DFT results

Q: What does PBEsol + a Boltzmann-Landauer line model give for a polycrystalline CsCl-type RhAl interconnect line with a 1 nm nonconducting liner (trench twice as deep as wide, 295 K, diffuse walls, no grain boundaries) (remark: not checked against measurements; some of the line model's inputs missed their lab checks)?
A: The per-length wire resistance in a 12 nm wide trench is 750 Ω/μm.

Q: What does PBEsol + a Boltzmann-Landauer line model give for a polycrystalline L12 Al3Sc interconnect line with a 1 nm nonconducting liner (trench twice as deep as wide, 295 K, diffuse walls, grain length a third of the conductor's width) (remark: not checked against measurements; some of the line model's inputs missed their lab checks; the grain boundaries' resistance may depend on the cell)?
A: The per-length wire resistance in a 12 nm wide trench is 3060 Ω/μm.